DFT results

compound & space group & functional & result \\
\hline
Ag$_{2}$GaAlSe$_{4}$ (silver gallium aluminum selenide) & I$\bar{4}$, #82 & PET-OMat-S+D3(BJ) (machine-learned potential) & C44 11.33 GPa; Poisson's ratio (Hill) 0.402; longitudinal sound velocity v$_{l}$ (polycrystalline) 3.719 km s⁻¹; polycrystalline transverse sound velocity 1.503 km s⁻¹; Debye characteristic temperature from elastic data 174.5 K \\
Mg$_{5}$STe$_{4}$ & R3m, #160 & MACE-MPA-0 (machine-learned potential) & C44 10.84 GPa; Poisson's ratio (Hill) 0.352; longitudinal sound velocity v$_{l}$ (polycrystalline) 4.146 km s⁻¹; polycrystalline transverse sound velocity 1.983 km s⁻¹; Debye characteristic temperature from elastic data 209.2 K \\
Ba$_{3}$La intermetallic & P$\bar{6}$m2, #187 & SevenNet-0 (machine-learned potential) & C44 3.18 GPa; Poisson's ratio (Hill) 0.337; longitudinal sound velocity v$_{l}$ (polycrystalline) 1.923 km s⁻¹; polycrystalline transverse sound velocity 0.955 km s⁻¹; Debye characteristic temperature from elastic data 84.28 K \\
Ag$_{2}$MgGeS$_{4}$ & P$\bar{4}$2m, #111 & PET-OMat-S (machine-learned potential) & C44 24.83 GPa; Poisson's ratio (Hill) 0.349; longitudinal sound velocity v$_{l}$ (polycrystalline) 4.433 km s⁻¹; polycrystalline transverse sound velocity 2.135 km s⁻¹; Debye characteristic temperature from elastic data 251.7 K \\
BaRh$_{2}$Cu intermetallic & R$\bar{3}$m, #166 & PET-OMAD-S (machine-learned potential) & C44 8.62 GPa; Poisson's ratio (Hill) 0.313 \\
Hf2WIn & P4/mmm & PET-OMat-S (machine-learned potential) & C44 78.22 GPa; Poisson's ratio (Hill) 0.299; longitudinal sound velocity v$_{l}$ (polycrystalline) 3.819 km s⁻¹; polycrystalline transverse sound velocity 2.046 km s⁻¹; Debye characteristic temperature from elastic data 249.4 K \\
HfZrTiN$_{3}$ (hafnium zirconium titanium nitride) & P$\bar{6}$m2, #187 & PET-MAD-S 1.6 (machine-learned potential) & C44 148.1 GPa; Poisson's ratio (Hill) 0.205; longitudinal sound velocity v$_{l}$ (polycrystalline) 7.289 km s⁻¹; polycrystalline transverse sound velocity 4.442 km s⁻¹; Debye characteristic temperature from elastic data 656.2 K \\
PdAuAgIn intermetallic & I$\bar{4}$m2, #119 & SevenNet-0 (machine-learned potential) & C44 23.47 GPa; Poisson's ratio (Hill) 0.436; longitudinal sound velocity v$_{l}$ (polycrystalline) 3.301 km s⁻¹; polycrystalline transverse sound velocity 1.114 km s⁻¹; Debye characteristic temperature from elastic data 144.0 K \\
PbSrSeO$_{6}$ & P312, #149 & PET-OMat-S (machine-learned potential) & C44 34.53 GPa; Poisson's ratio (Hill) 0.291; longitudinal sound velocity v$_{l}$ (polycrystalline) 4.840 km s⁻¹; polycrystalline transverse sound velocity 2.629 km s⁻¹; Debye characteristic temperature from elastic data 354.8 K \\
Cu$_{2}$AuAsTe$_{4}$ & I$\bar{4}$2m, #121 & PET-OMat-S (machine-learned potential) & C44 18.37 GPa; Poisson's ratio (Hill) 0.370; longitudinal sound velocity v$_{l}$ (polycrystalline) 3.260 km s⁻¹; polycrystalline transverse sound velocity 1.479 km s⁻¹; Debye characteristic temperature from elastic data 162.5 K \\
Pb3SnO6 & R-3 & MACE-MPA-0+D3(BJ) (machine-learned potential) & C44 40.68 GPa; Poisson's ratio (Hill) 0.314; longitudinal sound velocity v$_{l}$ (polycrystalline) 4.255 km s⁻¹; polycrystalline transverse sound velocity 2.216 km s⁻¹; Debye characteristic temperature from elastic data 301.4 K \\
ZrAuIn & P-6m2 & PBEsol & C44 51.30 GPa; Poisson's ratio (Hill) 0.301; longitudinal sound velocity v$_{l}$ (polycrystalline) 4.260 km s⁻¹; polycrystalline transverse sound velocity 2.273 km s⁻¹; Debye characteristic temperature from elastic data 279.5 K \\
Y$_{2}$LaGaN (yttrium lanthanum gallium nitride) & P4/mmm, #123 & PET-MAD-S 1.6 (machine-learned potential) & C44 31.16 GPa; Poisson's ratio (Hill) 0.248; longitudinal sound velocity v$_{l}$ (polycrystalline) 4.787 km s⁻¹; polycrystalline transverse sound velocity 2.772 km s⁻¹; Debye characteristic temperature from elastic data 321.4 K \\
AgNi2In & P63/mmc & PBEsol & C44 27.85 GPa; Poisson's ratio (Hill) 0.389; longitudinal sound velocity v$_{l}$ (polycrystalline) 4.385 km s⁻¹; polycrystalline transverse sound velocity 1.869 km s⁻¹; Debye characteristic temperature from elastic data 256.0 K \\
HfNiAg & I4mm & PET-OMat-S (machine-learned potential) & C44 59.67 GPa; Poisson's ratio (Hill) 0.326; longitudinal sound velocity v$_{l}$ (polycrystalline) 4.157 km s⁻¹; polycrystalline transverse sound velocity 2.113 km s⁻¹; Debye characteristic temperature from elastic data 277.3 K \\
Pd$_{2}$Zn$_{3}$ intermetallic & R$\bar{3}$m, #166 & PET-MAD-S 1.6 (machine-learned potential) & C44 29.57 GPa; Poisson's ratio (Hill) 0.403; longitudinal sound velocity v$_{l}$ (polycrystalline) 3.955 km s⁻¹; polycrystalline transverse sound velocity 1.593 km s⁻¹; Debye characteristic temperature from elastic data 222.5 K \\